Computed values

## (0001) surface of β-Si3N4 with NH2 and NH coverages of 6.0 and 6.0 nm⁻², surface N atom (bonded to H and Si, and to Si of the adsorbate; donating an H bond to N; level with the adsorbate-free surface's top heavy atom) beside the adsorbed product of the step N-SiH2I* + NH3 → N-SiH2(NH2)* + HI (earlier: SiH2I2 binds at N-H and loses I as HI), coverage 0.67 per nm²
r²SCAN+rVV10 results
remark: the product may have lower forms
bonded N–H distance: 1.02 Å
bonded N–Si distance: 1.73 Å
d(N–Si_ads): 1.70 Å
d(H···N) of the donated H-bond: 1.98 Å

## gas-phase dissociative electron attachment e⁻ + SnMeBr2 → SnMeBr + Br⁻
ωB97M-V//ωB97X-D3(BJ) results
remark: not checked against measurements
thermochemical threshold at 0 K: -1.30 eV

## wurtzite GaN with Sc on 50% of the cation sites, stress-free, one quasi-random Ga24Sc24N48 cell
r²SCAN+rVV10 results
cell volume normalized per cation site: 25.26 Å^3
ratio of the c to the a lattice parameter: 1.507
average internal structural parameter u: 0.3997

## InGaZnO4 quenched into the amorphous state at 3 K ps⁻¹, O atom (bonded to 1 In, 1 Ga and 1 Zn; 3.08 Å from the defect) at an O vacancy (charge +2; the missing O was bonded to 2 In and 2 Ga; nearest metals Ga at 2.0 Å, Ga at 2.3 Å, In at 2.5 Å, In at 2.5 Å and Ga at 3.0 Å)
LAK on r²SCAN geometries results
remark: such values missed their lab check; a learned potential made the glass
NQCC C_Q for ¹⁷O: 4.76 MHz